DFT results

Formula; Symmetry; System; Method; Result
MgSiAsP; Cc; V(As) defect; r²SCAN with HSE06 band edges; PL FWHM (300 K, electron capture, initial charge +1) 0.31 eV
SnSrBa2Se4(111); P2/m; terminated by SnSrBa2Se4 over SnSrBa2Se4; r²SCAN+rVV10; "change in distance of the outermost Se atoms from the slab midplane on relaxation -0.04 angstrom; change in distance of the outermost Sr atoms from the slab midplane on relaxation -0.11 angstrom; change in distance of the outermost Ba atoms from the slab midplane on relaxation 0.05 angstrom; change in distance of the outermost Sn atoms from the slab midplane on relaxation -0.21 angstrom"